DFT results

Within DFT-r2SCAN, a sheet of SnSeTe (remark: doubtful) is found to have an ionization energy of 5.68 eV. A sheet of CrI3 (chromium triiodide) was studied in DFT (LDA), where its ionization energy equals 5.77 eV. Within optB86b-vdW, a sheet of WTe2 (tungsten ditelluride) (biaxially strained in plane by -0.5%) is found to have an ionization energy of 4.84 eV. Within DFT-PBE, a sheet of ordered InTe0.5Se0.5 (biaxially strained in plane by -2%) (remark: doubtful) is found to have an ionization energy of 5.22 eV. A sheet of ZrPtS2Se2 (+1.5% uniaxial strain along a shortest lattice vector) was studied in DFT-PBEsol (remark: doubtful), where its ionization energy equals 5.83 eV. Within DFT-PBEsol, a sheet of AuBr (gold(I) bromide) (uniaxial strain ε_yy = +3%, y in-plane and ⊥ shortest lattice vector) is found to have an ionization energy of 5.29 eV. A sheet of ordered In0.5Ga0.5Se (+1.6% in-plane uniaxial strain perpendicular to the shortest lattice vector, other dimensions fixed) was studied in DFT-PBE (remark: doubtful), where its ionization energy equals 5.81 eV. Within DFT-PBEsol, a sheet of BiSbSeTe2 (remark: doubtful) is found to have an ionization energy of 5.13 eV. A sheet of GeSb2Se2Te2 (biaxially strained in plane by -1.5%) was studied in DFT-PBEsol (remark: doubtful), where its ionization energy equals 5.56 eV. A sheet of SnZnTe2 (biaxially strained in plane by +1.5%) was studied in LAK (remark: doubtful), where its ionization energy equals 5.97 eV. Within DFT-PBE, a sheet of MoS3 (molybdenum trisulfide) is found to have an ionization energy of 6.53 eV. Within DFT-PBEsol, a sheet of Bi2Te3 (bismuth telluride) is found to have an ionization energy of 5.40 eV.